the dissociation of adsorbed CHCHCO into adsorbed CHCHC and O on Rh(211) was studied in harmonic transition-state theory on r2SCAN+rVV10//rev-vdW-DF2 (remark: the same calculation in rev-vdW-DF2 missed its lab check on barriers; the slab's lower magnetic state isn't used), where its log10 of the rate constant of the forward reaction in s⁻¹ at 200 °C equals 3.7, its log10 of the rate constant of the forward reaction in s⁻¹ at 300 °C equals 5.3, its log10 of the rate constant of the forward reaction in s⁻¹ at 400 °C equals 6.4 and its lg(k$_{rev}$/s⁻¹) at 300 °C, site-normalised, unit coverages equals 0.7.

Within optB86b-vdW on r2SCAN geometries, vacancy-mediated migration of Y in orthorhombic NiSi (nickel monosilicide) in Pnma (Ni-substitutional, in a pair with V_Ni, axes chosen so that c > a > b) (remark: the same calculation in r2SCAN missed its lab check) is found to have an activation energy of diffusion at a fixed vacancy concentration of 0.57 eV.

(Zn, Ti)-codoped w-AlN with Zn on 8.33% and Ti on 8.33% of cation sites ((0001) film, in-plane biaxial strain +2%, a single quasi-random Al$_{40}$Zn$_{4}$Ti$_{4}$N$_{48}$ configuration) was studied in r2SCAN+rVV10, where its ρ equals 3.500 g/cm³, its effective polar phonon frequency for E ⊥ c equals 613 cm-1 and its effective polar phonon frequency for E ∥ c equals 522 cm-1.

$\mathrm{As_{O}}$ in β-gallium oxide in C2/m (O site surrounded by 4 Ga atoms averaging 2.01 Å away, m$_{tot}$(q = +5) = 0 μB, m$_{tot}$(q = +4) = 1 μB) was studied in HISS (remark: it has rearranged away from the named sites; the same atoms are lower as another defect; one charge is never the lowest (negative U); an unsure charge correction; the host also self-traps holes; such values missed their lab check), where its vertical emission energy for recombination of a valence band hole with the defect in charge state +4 equals 0.87 eV.

Within HSE06 ΔSCF on r2SCAN+rVV10 geometries, a surface Al atom (bonded to 3 N, and to Cl of the adsorbate; 1.7 Å below the adsorbate-free surface's top heavy atom) beside reacted AlCl3 (split into AlCl2 (on Al and F) and Cl (on Al)) on AlN(0001), with three F for every four top Al atoms (coverage 1.00 per nm²) (remark: its lab check passed, but had no case like this; the slab has an unscreened polarization field; the slab's own field lowers the top's lines by roughly 0.55 eV against the substrate's; its calibration, in a metal, may not carry over; other products may be lower) is found to have an E$_{B}$(Al 2p3/2) (adsorbate-free surface E$_{vac}$ = 0, calibrated to one experimental line) of 79.91 eV.

Ta in place of Hf paired with N in place of O at the 180° domain wall on (010) in polar orthorhombic (Pca21) Hf0.5Zr0.5O2 (with the tetragonal pattern kept and the polar layers in register, cations ordered in planes that alternate along c, charge 0, defect at (0, 0, 0) and (0.25, -0.25, 0.25) of the non-polar parent's cell, 3-fold O site, one defect per 53 Å² of wall, wall moving with oxygen staying in its cation tetrahedron) was studied in r2SCAN+rVV10 (remark: not checked against measurements), where its clean-wall barrier for an equal wall area equals 0.141 eV.

Within scalar-relativistic r2SCAN, an isolated pair of neutral F and Ru atoms (lowest electronic state found, relative to the separate atoms) (remark: not checked against measurements) is found to have an interaction potential at an internuclear distance of 0.5 Å of 790.5 eV, an interaction potential at an internuclear distance of 0.6 Å of 426.1 eV, an interaction potential at an internuclear distance of 0.7 Å of 233.7 eV, an interaction potential at an internuclear distance of 0.8 Å of 133.4 eV, an interaction potential at an internuclear distance of 0.9 Å of 78.96 eV and an interaction potential at an internuclear distance of 1 Å of 47.13 eV.

Within HSE06-D3(BJ)//r2SCAN+rVV10, the reaction MoCl5 → MoCl4* + Cl* at a full inhibitor layer of (dimethylamino)trimethylsilane (bound by SiMe3(NMe2) + H* → SiC3H9* + C2H7N; 3.4 per nm²) on a-TiO$_{2}$ (4.1 OH/nm²) (supercell area of 1.46 nm²) (remark: not checked against measurements; one patch of a glass that a learned potential made) is found to have an E(adsorbed products) − E(separated reactants) of -0.72 eV.

Within RPBE//rev-vdW-DF2, the reaction CoI2* → CoI* + I* on Co(0001) (remark: no saddle was found on the path) is found to have a top of the proposed energy profile, referenced to the adsorbed reactant of 0.18 eV.

Within ωB97M-V//ωB97X-D3(BJ), gaseous InBr3(thf) (name: tribromo(tetrahydrofuran)indium) is found to have an E(cation//cation) − E(cation//neutral) of -0.94 eV and an energy change of the anion on relaxation from the neutral geometry of -1.27 eV.

Within transition-state theory on HSE06-D3(BJ)//r2SCAN+rVV10, the reaction O-H* + HfCl4 → O-HfCl3* + HCl at a full inhibitor layer of CF3COOH (bound by CF3COOH + OH* → C2O2F3* + H2O; 3.4 per nm²), less one molecule per cell, on amorphous SiO2 with 4.1 OH per nm² (1.45 nm² cell, gas at 10 Pa) (remark: not checked against measurements; one patch of a glass that a learned potential made; the slab has a lower form; with estimated vibrations) is found to have a log10 of the net rate per site in s⁻¹ at 150 °C, for this reaction in the absence of competing ones of 3.5, a log10 of the net rate per site in s⁻¹ at 250 °C, for this reaction in the absence of competing ones of 2.7 and a log10 of the net rate per site in s⁻¹ at 350 °C, for this reaction in the absence of competing ones of 2.2.

a polar o-phase (Pca21) Hf$_{0.5}$Zr$_{0.5}$O$_{2}$ (101) film with 8 layers of metal ions and vacuum on both sides (polarization along c, alternating Hf and Zr planes, 1 F⁻ adsorbed on the positive surface and as many O replaced by F on the negative surface per 37 Å² cell) was studied in one-shot HSE06 on r2SCAN+rVV10 orbitals and geometries (remark: this method missed its lab check; the k-mesh can miss a band edge), where its IE from the bulk valence band edge (P⁺ face) equals 7.77 eV and its E$_{vac}$ − E$_{VBM}$(bulk) at the negative polar surface equals 8.29 eV.